Computed values

- (001) monoclinic CsPa3O2N4 surface [P2_1/m, No. 11]: r2SCAN+rVV10 work function 1.5 eV
- (331) cubic Ba2RhH6 surface [Fm-3m, No. 225]: r²SCAN work function 2.0 eV
- Tm2Rh3Ge [R-3m], (12-32) surface: r²SCAN work function 3.7 eV
- (111) cubic RhCuAl2 surface [Fm-3m, No. 225]: r2SCAN+rVV10 work function 4.4 eV